Computed values

Q: What does r2SCAN with semicore states give for an O atom (bonded to 1 In and 3 Zn at 1.91 to 2.12 Å) (the higher in coupling of 2 such) in amorphous In-Zn mixed oxide with a molar In-to-Zn ratio of 1:2 (defect-free, quenched sample 7) (remark: such values missed their lab check; a learned potential made the glass)?
A: The quadrupole coupling C_Q of ¹⁷O is 2.96 MHz.

Task: estimate the LAK on r2SCAN geometries result for an O atom (bonded to 3 Ga; 3.48 Å from the defect) at interstitial H (charge -1; as H on metal; nearest metals Ga at 1.5 Å, Ga at 2.2 Å, Ga at 2.7 Å, Ga at 2.8 Å and Ga at 2.9 Å) in amorphous Ga2O3 (remark: such values missed their lab check; a learned potential made the glass; usually not the lowest form at this charge).
Answer: quadrupole coupling C_Q of ¹⁷O 5.04 MHz

Q: What does HSE06 on r2SCAN geometries give for an O atom (bonded to 3 In; 2.54 Å from the defect) at interstitial H (charge -1; as H on metal; nearest metals In at 1.9 Å, In at 2.2 Å, In at 2.7 Å, In at 2.8 Å and Ga at 2.9 Å) in amorphous indium gallium zinc oxide with an atomic ratio of In:Ga:Zn = 3:2:1 (remark: such values missed their lab check; a learned potential made the glass; usually not the lowest form at this charge)?
A: The quadrupole coupling C_Q of ¹⁷O is 4.68 MHz.

Task: estimate the LAK on r2SCAN geometries result for an O atom (bonded to 2 In and 1 Zn; 3.68 Å from the defect) at an O vacancy (charge +2; the missing O was bonded to 2 In and 2 Zn; nearest metals Zn at 2.3 Å, In at 2.3 Å, In at 2.4 Å, Zn at 2.9 Å and Zn at 3.2 Å) in amorphous indium gallium zinc oxide with an atomic ratio of In:Ga:Zn = 1:1:2 (remark: such values missed their lab check; a learned potential made the glass; includes a lasting rearrangement of the glass).
Answer: quadrupole coupling C_Q of ¹⁷O 3.71 MHz

Q: What does HSE06 on r2SCAN geometries give for an O atom (bonded to 2 Ga and 1 Zn; 3.49 Å from the defect) at an O vacancy holding one H (charge +1; as H on metal; the missing O was bonded to 1 Ga and 2 Zn; nearest metals Zn at 1.7 Å, Zn at 2.0 Å, Ga at 2.9 Å, Ga at 3.0 Å and Ga at 3.4 Å) in amorphous Ga-Zn mixed oxide with a molar Ga-to-Zn ratio of 1:1 (remark: such values missed their lab check; a learned potential made the glass)?
A: The quadrupole coupling C_Q of ¹⁷O is 4.79 MHz.

Task: estimate the HSE06 on r2SCAN geometries result for an O atom (bonded to 3 In and 1 Zn; 2.56 Å from the defect) at interstitial H (charge -1; as H on metal; nearest metals Zn at 1.6 Å, In at 2.1 Å, In at 2.6 Å, In at 3.0 Å and In at 3.4 Å) in amorphous indium gallium zinc oxide with an atomic ratio of In:Ga:Zn = 2:1:2 (remark: such values missed their lab check; a learned potential made the glass; usually not the lowest form at this charge).
Answer: quadrupole coupling C_Q of ¹⁷O -3.21 MHz

Task: estimate the r2SCAN meta-GGA result for an O atom (bonded to 4 In; 3.67 Å from the defect) at interstitial H (charge +1; as a hydroxyl; nearest metals In at 2.6 Å, In at 2.6 Å, Zn at 2.7 Å, In at 2.8 Å and In at 3.3 Å) in amorphous In-Ga-Zn oxide (In:Ga:Zn = 10:1:1) (remark: such values missed their lab check; a learned potential made the glass).
Answer: quadrupole coupling C_Q of ¹⁷O 1.84 MHz and field-gradient asymmetry η 0.51

Task: estimate the r2SCAN with semicore states result for an O atom (bonded to 2 In and 2 Ga at 1.89 to 2.61 Å) in amorphous indium gallium zinc oxide with an atomic ratio of In:Ga:Zn = 4:1:1 (defect-free, quenched sample 7) (remark: such values missed their lab check; a learned potential made the glass).
Answer: quadrupole coupling C_Q of ¹⁷O 4.59 MHz